{"compound": "α-lead tetrafluorostannate", "method": "DFT-r2SCAN", "formation energy from the elements [eV/atom]": -2.49}
{"compound": "H2MoTa2", "space_group": "C2, monoclinic", "method": "DFT-r2SCAN", "formation energy from the elements [eV/atom]": -0.13}